Calculated properties

ordered PbZr0.5Hf0.5O3 [P4mm]; SevenNet-l3i5 (machine-learned potential); lowest Γ-point phonon frequency excluding acoustic modes (imaginary reported as negative) -48.93 cm-1
Ir3PdGeSi3 [Pm]; PET-OMat-S (machine-learned potential); lowest Γ-point phonon frequency excluding acoustic modes (imaginary reported as negative) 77.26 cm-1
2H-Si, ε_biax = -1% in the (10-10) plane; DFT-PBE; lowest Γ-point phonon frequency excluding acoustic modes (imaginary reported as negative) 96.33 cm-1
ordered In0.5Ga0.5Se [R3m], [1-100] axis strained uniaxially by +3%; DFT (LDA); lowest Γ-point phonon frequency excluding acoustic modes (imaginary reported as negative) 46.44 cm-1
fluorite-type Al2Cu, ε_biax = -3% in the (001) plane; DFT (LDA); lowest Γ-point phonon frequency excluding acoustic modes (imaginary reported as negative) 267.4 cm-1
ScGaAl2N4 [Pm]; DFT-PBE; lowest Γ-point phonon frequency excluding acoustic modes (imaginary reported as negative) 147.1 cm-1; average high-frequency dielectric constant 5.549; polarization-averaged long-wavelength refractive index 2.356
ordered MgS0.5Se0.5 [R-3m], ε_biax = +2.4% in the (11-20) plane; DFT (LDA); lowest Γ-point phonon frequency excluding acoustic modes (imaginary reported as negative) 120.1 cm-1
SbAsP2 [P1]; MACE-MPA-0+D3(BJ) (machine-learned potential); lowest Γ-point phonon frequency excluding acoustic modes (imaginary reported as negative) 78.34 cm-1